Relaxed structures from a DFT study of Mg on In's site at the In core of the 90° Shockley partial in InP (F-43m)

They can include metastable forms and reference structures, such as a clean host or a free molecule. Learned potentials proposed many of the starting structures, and made any amorphous part.

The defect in the dipole's cell (In287MgP288, charge -1), relaxed in r2SCAN:
576
Lattice="20.4103 -20.5032 0.021 22.9027 20.5032 -0.0398 0 0 16.707" pbc="T T T"
P 21.239 -17.524 0.043
In 23.628 -16.659 0.038
P 16.281 -14.101 0.034
P 23.516 -14.102 0.018
In 18.696 -13.249 0.027
P 11.416 -10.682 0.038
P 18.673 -10.685 0.014
In 13.84 -9.816 0.014
In 21.085 -9.829 0.004
In 8.972 -6.362 0.028
P 37.673 -3.886 0.019
P 8.898 -3.791 0.032
In 3.982 -2.989 0.035
P 39.748 -0.442 0
P 36.883 2.929 0.024
P 7.95 2.984 -0.009
In 39.289 3.835 0.013
P 31.883 6.348 0.03
P 24.593 6.42 -0.021
In 34.311 7.23 0.014
In 27.021 7.262 -0.012
P 19.831 9.835 -0.009
P 27.057 9.827 -0.006
In 15.046 10.657 0.009
In 22.232 10.691 -0.013
In 29.479 10.682 0.011
P 22.186 13.246 -0.005
P 29.459 13.253 -0.002
In 17.381 14.076 -0.003
In 24.591 14.098 -0.007
P 24.477 16.654 -0.006
In 19.628 17.51 -0.001
P 3.598 -0.446 0.113
In 1.17 0.427 0.061
In 8.339 0.428 0.06
In 31.888 3.76 0.075
P 15.001 13.196 0.056
In 33.122 -3.053 0.188
P 33.821 -0.644 0.714
P 29.975 -0.499 1.949
P 35.976 -0.522 1.937
P 27.206 -3.867 2.042
P 12.748 -3.754 1.97
In 29.606 -3.04 2.042
P 15.679 -0.418 2.04
P 22.922 -0.431 2.028
In 25.374 0.441 1.952
In 11.526 0.656 1.987
P 18.457 2.972 2.049
P 25.698 2.988 2.033
In 28.166 3.808 2.039
In 9.062 7.304 2.033
P 17.632 -17.517 2.133
In 20.035 -16.659 2.128
P 19.916 -14.102 2.112
P 27.089 -14.056 2.075
In 15.024 -13.288 2.123
In 22.317 -13.247 2.104
P 15.034 -10.701 2.108
P 22.284 -10.689 2.09
P 29.451 -10.666 2.067
In 31.865 -9.881 2.07
In 10.212 -9.786 2.129
In 17.458 -9.838 2.103
In 24.68 -9.823 2.084
P 31.85 -7.352 2.063
P 17.513 -7.268 2.097
P 24.712 -7.27 2.071
P 10.227 -7.194 2.119
In 19.939 -6.411 2.083
In 27.112 -6.42 2.063
In 12.668 -6.338 2.05
P 5.247 -3.818 2.132
P 20.087 -3.85 2.076
In 22.513 -2.972 2.053
In 36.508 -3.012 2.118
In 15.256 -2.943 2.054
In 18.123 0.416 2.054
In 40.873 0.432 2.104
P 4.414 2.974 2.099
P 11.387 3.15 2.067
In 35.562 3.676 2.116
In 20.864 3.85 2.052
In 6.765 3.906 2.058
In 13.815 3.939 2.066
P 35.507 6.293 2.091
P 20.987 6.409 2.067
P 28.239 6.381 2.066
P 13.83 6.47 2.074
In 30.678 7.222 2.122
In 16.239 7.273 2.072
In 23.395 7.276 2.069
P 16.24 9.814 2.092
P 23.433 9.836 2.078
P 30.702 9.809 2.098
In 18.63 10.682 2.08
In 25.846 10.693 2.081
P 18.578 13.231 2.089
P 25.82 13.256 2.085
In 20.968 14.094 2.083
In 28.236 14.12 2.09
P 20.842 16.644 2.083
In 23.229 17.507 2.076
P 22.882 20.055 2.084
In 34.227 -6.49 2.188
In 7.665 -2.92 2.155
In 4.85 0.434 2.161
P 33.035 2.858 2.211
P 34.164 -3.965 2.31
P 7.33 -0.366 2.261
In 32.326 0.367 2.491
In 28.804 0.422 3.997
P 30.638 -4.07 4.111
P 23.67 -3.851 4.14
In 11.605 -2.98 4.127
In 26.076 -2.987 4.127
P 12.348 -0.495 4.056
P 26.414 -0.441 4.096
In 21.731 0.437 4.121
In 37.209 0.394 4.054
P 14.924 3.001 4.146
P 22.06 2.986 4.131
In 24.49 3.849 4.123
In 17.326 3.852 4.149
P 24.606 6.413 4.147
P 10.251 6.528 4.136
P 21.239 -17.526 4.214
In 23.632 -16.665 4.208
P 16.283 -14.109 4.205
P 23.511 -14.111 4.192
In 18.697 -13.256 4.198
In 25.899 -13.248 4.182
P 11.418 -10.696 4.208
P 18.677 -10.694 4.185
P 25.854 -10.699 4.17
In 28.248 -9.861 4.159
In 13.832 -9.793 4.19
In 21.087 -9.837 4.178
P 21.134 -7.278 4.165
P 28.244 -7.326 4.152
P 13.86 -7.204 4.17
In 30.66 -6.585 4.154
In 16.307 -6.379 4.179
In 23.538 -6.406 4.156
In 9.023 -6.274 4.214
P 37.697 -3.869 4.205
P 16.421 -3.81 4.174
P 9.047 -3.662 4.226
In 3.948 -2.993 4.208
In 18.887 -2.973 4.155
P 3.584 -0.446 4.194
P 19.278 -0.429 4.163
P 39.696 -0.436 4.176
In 1.164 0.426 4.191
In 14.738 0.449 4.207
P 29.35 2.94 4.152
P 36.874 2.956 4.197
P 7.871 3.111 4.177
In 39.291 3.828 4.175
In 10.23 4.008 4.201
P 31.877 6.335 4.229
P 17.404 6.405 4.163
In 34.311 7.213 4.179
In 12.658 7.312 4.162
In 19.801 7.268 4.157
In 27.032 7.266 4.151
P 12.646 9.842 4.156
P 19.822 9.822 4.167
P 27.075 9.838 4.163
In 15.055 10.643 4.187
In 22.221 10.685 4.166
In 29.499 10.711 4.18
P 15.025 13.174 4.228
P 22.174 13.24 4.172
P 29.504 13.296 4.174
In 17.389 14.089 4.181
In 24.577 14.093 4.17
P 24.451 16.647 4.169
In 19.649 17.528 4.173
In 31.862 3.745 4.294
In 32.936 -3.117 4.393
In 8.377 0.601 4.429
P 32.24 -0.629 4.976
In 10.832 0.606 5.773
P 30.181 -0.645 5.872
P 24.702 -7.278 6.247
In 19.948 -6.411 6.249
In 27.104 -6.444 6.241
P 20.093 -3.853 6.23
P 27.18 -3.894 6.222
In 29.582 -3.134 6.184
In 22.516 -2.977 6.229
P 36.158 -0.455 6.203
P 22.903 -0.434 6.207
In 25.318 0.458 6.202
P 18.482 2.979 6.238
P 25.676 3.001 6.222
P 11.437 3.057 6.21
In 20.89 3.847 6.227
In 28.128 3.845 6.213
In 13.822 3.897 6.247
P 13.837 6.441 6.233
P 20.994 6.408 6.241
P 28.228 6.407 6.248
In 9.055 7.308 6.239
In 23.403 7.268 6.236
P 17.618 -17.519 6.31
In 20.026 -16.668 6.303
P 19.909 -14.108 6.289
P 27.081 -14.061 6.287
In 22.311 -13.255 6.281
In 15.069 -13.244 6.294
P 15.052 -10.671 6.274
P 22.278 -10.696 6.268
P 29.447 -10.659 6.256
In 31.856 -9.859 6.27
In 10.216 -9.793 6.296
In 17.476 -9.828 6.271
In 24.673 -9.83 6.256
P 17.526 -7.265 6.251
P 31.845 -7.328 6.268
P 10.23 -7.201 6.297
In 34.237 -6.498 6.329
In 12.67 -6.332 6.284
P 5.205 -3.856 6.288
P 12.742 -3.742 6.298
In 36.498 -2.996 6.282
In 7.609 -2.936 6.297
In 15.247 -2.928 6.287
P 7.011 -0.439 6.342
In 4.638 0.422 6.329
In 18.118 0.434 6.282
In 40.891 0.432 6.252
P 4.38 2.978 6.289
In 35.65 3.821 6.3
In 6.741 3.895 6.291
P 35.555 6.392 6.275
In 30.668 7.244 6.296
In 16.236 7.271 6.257
P 16.241 9.815 6.276
P 23.43 9.827 6.25
P 30.699 9.823 6.273
In 18.632 10.681 6.256
In 25.844 10.675 6.252
P 18.584 13.228 6.265
P 25.803 13.235 6.255
In 20.971 14.102 6.262
In 28.216 14.092 6.257
P 20.847 16.653 6.265
In 23.234 17.519 6.262
P 22.924 20.072 6.26
P 34.18 -3.968 6.414
P 15.657 -0.386 6.403
P 33.218 2.933 6.383
In 33.782 0.425 6.728
P 10.552 -0.457 8.095
In 29.127 0.423 8.111
P 26.618 -0.43 8.203
P 25.865 -10.656 8.349
In 28.264 -9.811 8.34
P 21.134 -7.269 8.342
P 28.283 -7.268 8.335
P 13.895 -7.248 8.346
In 16.333 -6.412 8.346
In 23.542 -6.4 8.335
In 30.687 -6.442 8.346
P 16.482 -3.856 8.328
P 30.737 -3.897 8.313
P 23.685 -3.839 8.317
In 18.926 -2.993 8.329
In 26.095 -2.957 8.304
In 11.271 -2.929 8.287
P 19.364 -0.459 8.307
In 21.764 0.444 8.297
In 37.319 0.365 8.318
P 7.935 2.982 8.347
P 22.068 2.993 8.319
P 29.393 2.968 8.274
P 15.009 3.114 8.333
In 10.286 3.914 8.306
In 17.385 3.915 8.332
In 24.491 3.865 8.314
P 24.597 6.42 8.332
P 10.255 6.456 8.307
P 17.443 6.455 8.34
In 12.655 7.275 8.32
In 19.835 7.299 8.333
In 27.022 7.258 8.341
P 12.65 9.809 8.322
P 19.838 9.847 8.345
P 27.052 9.82 8.347
In 22.238 10.698 8.341
P 22.186 13.25 8.349
In 24.589 14.099 8.347
P 24.468 16.653 8.348
P 21.227 -17.527 8.397
In 23.613 -16.659 8.394
P 16.282 -14.104 8.389
P 23.511 -14.101 8.374
In 18.698 -13.254 8.38
In 25.888 -13.202 8.36
P 11.416 -10.685 8.392
P 18.676 -10.69 8.363
In 13.841 -9.822 8.37
In 21.087 -9.831 8.356
In 8.95 -6.387 8.386
P 37.674 -3.885 8.373
P 8.855 -3.828 8.39
In 3.971 -2.99 8.39
P 39.755 -0.44 8.355
In 1.161 0.425 8.415
In 8.171 0.408 8.433
P 36.883 2.928 8.378
In 31.886 3.759 8.427
In 39.291 3.832 8.367
P 31.883 6.347 8.383
In 34.311 7.227 8.368
In 15.044 10.658 8.364
In 29.473 10.669 8.364
P 15.001 13.198 8.41
P 29.441 13.235 8.352
In 17.381 14.077 8.351
In 19.63 17.511 8.353
In 33.122 -3.051 8.541
P 3.585 -0.447 8.466
In 14.535 0.605 8.521
P 33.822 -0.642 9.069
In 12.063 0.609 9.829
P 12.758 -3.73 10.298
P 29.969 -0.496 10.303
P 35.979 -0.521 10.29
In 25.394 0.444 10.301
P 27.086 -14.061 10.431
P 22.282 -10.688 10.445
P 29.448 -10.665 10.42
In 31.86 -9.875 10.422
In 24.678 -9.82 10.44
P 17.52 -7.279 10.441
P 24.71 -7.266 10.426
P 31.849 -7.347 10.416
In 19.942 -6.416 10.432
In 27.109 -6.416 10.419
In 12.673 -6.314 10.398
P 20.097 -3.855 10.423
P 27.203 -3.862 10.397
In 22.521 -2.97 10.403
In 29.605 -3.037 10.396
In 15.285 -2.941 10.395
P 15.919 -0.453 10.396
P 22.951 -0.43 10.369
In 18.287 0.429 10.419
P 11.433 3.05 10.381
P 18.51 2.986 10.415
P 25.706 2.992 10.39
In 28.171 3.81 10.394
In 6.753 3.897 10.408
In 20.903 3.863 10.414
In 13.793 3.961 10.393
P 35.507 6.291 10.445
P 21.003 6.419 10.422
P 28.243 6.383 10.42
P 13.845 6.49 10.42
In 9.059 7.303 10.382
In 16.25 7.285 10.428
In 23.407 7.283 10.424
P 16.246 9.825 10.446
P 23.436 9.84 10.433
In 18.635 10.69 10.435
In 25.849 10.693 10.436
P 18.58 13.238 10.443
P 25.815 13.254 10.439
In 20.97 14.098 10.438
In 28.23 14.114 10.446
P 20.843 16.647 10.438
In 23.23 17.51 10.434
P 17.631 -17.518 10.489
In 20.034 -16.66 10.487
P 19.915 -14.102 10.468
In 15.024 -13.29 10.477
In 22.315 -13.246 10.461
P 15.035 -10.704 10.464
In 10.216 -9.782 10.482
In 17.461 -9.847 10.452
P 10.234 -7.191 10.469
In 34.227 -6.488 10.541
P 5.234 -3.827 10.487
In 36.509 -3.011 10.472
In 7.653 -2.932 10.518
In 4.807 0.43 10.535
In 40.879 0.432 10.463
P 4.398 2.972 10.454
In 35.561 3.675 10.47
In 30.681 7.223 10.476
P 30.705 9.81 10.452
P 22.892 20.059 10.452
P 33.032 2.859 10.565
P 34.164 -3.963 10.663
P 7.26 -0.39 10.656
In 32.321 0.367 10.842
P 12.351 -0.423 12.208
In 28.803 0.424 12.356
In 37.21 0.395 12.408
P 23.511 -14.11 12.55
In 25.9 -13.248 12.535
P 18.676 -10.693 12.541
P 25.854 -10.698 12.525
In 28.248 -9.861 12.513
In 13.831 -9.787 12.541
In 21.086 -9.835 12.533
P 21.132 -7.276 12.521
P 28.243 -7.325 12.506
P 13.861 -7.197 12.516
In 30.659 -6.584 12.509
In 16.315 -6.397 12.522
In 23.535 -6.402 12.512
P 30.636 -4.069 12.464
P 16.443 -3.838 12.508
P 23.669 -3.846 12.498
In 18.902 -2.98 12.504
In 26.075 -2.982 12.484
In 11.65 -2.888 12.454
P 19.392 -0.451 12.524
P 26.411 -0.436 12.458
P 39.697 -0.435 12.532
In 14.757 0.4 12.468
In 21.81 0.44 12.486
P 29.352 2.942 12.509
P 14.93 2.977 12.455
P 22.079 2.993 12.5
P 7.888 3.096 12.514
In 17.318 3.842 12.494
In 39.291 3.828 12.532
In 24.504 3.856 12.485
In 10.259 3.975 12.459
P 17.41 6.4 12.513
P 24.614 6.419 12.504
P 10.258 6.506 12.469
In 34.312 7.215 12.533
In 12.655 7.319 12.499
In 19.804 7.268 12.509
In 27.038 7.272 12.506
P 12.644 9.848 12.506
P 19.824 9.823 12.52
P 27.081 9.843 12.518
In 15.054 10.646 12.539
In 22.223 10.686 12.521
In 29.505 10.719 12.532
P 22.176 13.241 12.527
P 29.515 13.304 12.525
In 17.39 14.09 12.536
In 24.579 14.094 12.526
P 24.453 16.648 12.526
In 19.65 17.529 12.529
P 21.241 -17.526 12.574
In 23.633 -16.665 12.568
P 16.283 -14.11 12.561
In 18.697 -13.255 12.554
P 11.419 -10.693 12.563
In 9.036 -6.257 12.56
P 37.697 -3.868 12.559
P 9.081 -3.647 12.567
In 3.952 -2.996 12.566
P 3.595 -0.447 12.593
In 1.172 0.426 12.567
P 36.873 2.956 12.551
In 31.863 3.747 12.649
P 31.877 6.337 12.585
P 15.026 13.177 12.581
In 32.936 -3.117 12.747
In 8.376 0.584 12.777
P 32.238 -0.629 13.33
In 10.902 0.663 13.974
P 30.18 -0.646 14.228
In 29.582 -3.134 14.539
P 11.44 3.097 14.526
In 13.828 3.908 14.536
P 19.909 -14.106 14.646
P 27.091 -14.064 14.637
In 22.311 -13.253 14.637
In 15.068 -13.24 14.647
P 15.051 -10.667 14.626
P 22.277 -10.694 14.624
P 29.452 -10.669 14.604
In 31.858 -9.862 14.623
In 10.219 -9.784 14.65
In 17.475 -9.826 14.627
In 24.673 -9.828 14.609
P 17.523 -7.263 14.611
P 24.701 -7.276 14.601
P 31.845 -7.331 14.622
P 10.237 -7.19 14.645
In 19.945 -6.41 14.608
In 27.104 -6.444 14.596
In 12.673 -6.311 14.627
P 20.092 -3.852 14.593
P 27.179 -3.894 14.577
P 5.224 -3.85 14.642
P 12.754 -3.72 14.632
In 7.638 -2.95 14.633
In 15.273 -2.954 14.615
In 22.515 -2.975 14.589
In 36.497 -2.996 14.636
P 36.155 -0.456 14.555
P 15.73 -0.442 14.62
P 22.915 -0.434 14.599
In 18.161 0.411 14.581
In 40.889 0.433 14.609
In 25.326 0.46 14.575
P 4.403 2.978 14.642
P 18.462 2.97 14.594
P 25.68 3.003 14.585
In 20.871 3.844 14.583
In 28.131 3.849 14.572
In 6.766 3.893 14.625
P 20.992 6.405 14.595
P 28.231 6.411 14.604
P 35.555 6.393 14.629
P 13.84 6.45 14.567
In 9.068 7.295 14.573
In 16.238 7.275 14.598
In 23.4 7.268 14.591
P 16.243 9.817 14.627
P 23.432 9.827 14.605
P 30.702 9.83 14.628
In 18.633 10.681 14.609
In 25.846 10.678 14.606
P 18.585 13.228 14.619
P 25.811 13.239 14.609
In 20.972 14.102 14.617
In 28.226 14.097 14.608
P 20.848 16.653 14.62
In 23.235 17.518 14.619
P 22.92 20.07 14.624
P 17.62 -17.518 14.666
In 20.028 -16.665 14.66
In 34.237 -6.498 14.683
P 7.088 -0.445 14.744
In 4.696 0.426 14.711
P 33.218 2.934 14.737
In 35.649 3.822 14.654
In 30.67 7.25 14.652
P 34.179 -3.968 14.768
In 33.781 0.426 15.081
P 10.888 -0.351 16.482
In 29.129 0.423 16.469
P 26.621 -0.432 16.572
P 29.395 2.968 16.63
In 10.28 3.936 16.613
In 25.893 -13.202 16.707
P 25.868 -10.657 16.699
In 28.269 -9.819 16.689
P 21.131 -7.267 16.7
P 28.286 -7.274 16.686
P 13.89 -7.24 16.693
In 16.33 -6.406 16.706
In 23.54 -6.4 16.691
In 30.688 -6.446 16.7
P 30.737 -3.9 16.667
P 16.47 -3.848 16.695
P 23.684 -3.84 16.676
In 18.916 -2.99 16.686
In 26.094 -2.959 16.66
In 11.327 -2.909 16.656
P 19.31 -0.45 16.684
In 21.725 0.442 16.669
In 37.314 0.366 16.671
Mg 14.919 0.648 16.653
P 22.052 2.989 16.674
P 14.909 3.094 16.667
In 17.31 3.889 16.674
In 24.478 3.864 16.67
P 17.421 6.433 16.688
P 10.262 6.469 16.659
In 12.668 7.268 16.665
In 19.816 7.283 16.684
P 12.654 9.803 16.676
